Simulation summary

According to HSE06 on r2SCAN geometries, a Zn atom (neighbours O at 1.92, 1.96, 2.00 and 2.33 Å; nearest metal Zn at 2.93 Å; 1.73 Å from the defect) at an O vacancy (charge +1; the missing O was bonded to 1 In and 2 Zn; nearest metals Zn at 1.7 Å, In at 1.9 Å, Zn at 2.3 Å, In at 3.3 Å and Zn at 3.3 Å) in amorphous InGaZnO4 quenched at 270 K/ps (remark: not checked against measurements; a learned potential made the glass; it may ionize in a larger cell; the isotropic part lacks core polarization; this form is never the stable one in HSE06) has an isotropic ⁶⁷Zn hyperfine coupling of 56.7 MHz, a principal ⁶⁷Zn hyperfine value (smallest in size) of 51.5 MHz, a principal ⁶⁷Zn hyperfine value (middle in size) of 53.7 MHz and a principal ⁶⁷Zn hyperfine value (largest in size) of 64.9 MHz.